Simulation summary

| Crystal | System | Method | Remark | Si 2p binding energy shift with respect to the average in the interior of defect-free 4H-SiC [eV] |
|---|---|---|---|---|
| SiO2 on the polar faces of 4H-SiC | Si atom (bonded to 4 C at 1.74 to 1.90 Å; 2.8 Å from the defect's centre; 3.7 Å into the 4H-SiC from the interface at the Si face (0001) of 4H-SiC) at a Si vacancy (charge +1; spin moment 1 μB; 5.8 Å into the 4H-SiC from the interface at the Si face (0001) of 4H-SiC) in a stack | HSE06 ΔSCF | atoms' shifts narrowly missed their lab check; one small model of the interface; the mean of any spin-split line; atoms move off their sites; the frozen core made Si's shifts 12% too large in test molecules | -0.28 |